Ca2AgAu2 [P4/mbm] by DFT (r2SCAN) => mean Bader charge (Ca) 1.42 e, mean Bader charge (Ag) -0.45 e, mean Bader charge (Au) -1.19 e
VFeLi4Te2O12 [P1] by r2SCAN+U => mean Bader charge (Li) 0.90 e, mean Bader charge (Fe) 2.00 e, mean Bader charge (V) 2.40 e, mean Bader charge (Te) 3.42 e, mean Bader charge (O) -1.24 e